DFT results

At the vdW-DF-cx level, K2NiF4-type Ca₂O₄Si (under biaxial strain of -1% in the (110) plane) shows a CBM effective mass of 0.61 m0.